Simulation summary

1. V2MoMnB4 in Pmm2: r2SCAN meta-GGA mean Bader basin volume (V) 8.7 Å³, mean Bader basin volume (Mo) 12.8 Å³, mean Bader basin volume (Mn) 9.6 Å³, mean Bader basin volume (B) 8.6 Å³
2. yttrium niobium sulfide YNb3S6 in P63/mcm: r2SCAN meta-GGA hole mass (in the ab plane) 0.60 m_e, hole mass (along c) 0.41 m_e